We ran DFT-HSE06 on the V_Cs^0 defect in AsCsH2 in Cm (simulation box of 48 atoms) and found that its M_tot per cell is 1 μB.
We ran DFT-HSE06 on a neutral O vacancy (4-fold site) in Ba2EuNbO6 in I4/m (30-atom cell) and found that its M_tot per cell is 20 μB and its maximum atom-resolved spin moment is 6.666 μB.
When Cu substituting for Mg in MgZn3O4 in Cmcm (1 in 4) is calculated with r²SCAN+D4, the M_tot per cell is 1 μB and the maximum atom-resolved spin moment is 0.667 μB.
We ran r²SCAN+D3(BJ)-ATM on the Sb_S defect in 1T-platinum disulfide (1 out of 18) (remark: doubtful) and found that its M_tot per cell is 0.407 μB and its maximum atom-resolved spin moment is 0.052 μB.